Calculated properties

amorphous InGaZnO4, O atom (bonded to 2 Ga and 1 Zn at 1.85 to 1.93 Å), defect-free, quenched sample 4 | r²SCAN (remark: such values missed their lab check; a learned potential made the glass) | C_Q (e²qQ/h) of ¹⁷O: 3.15 MHz | quadrupolar asymmetry parameter ηQ: 0.20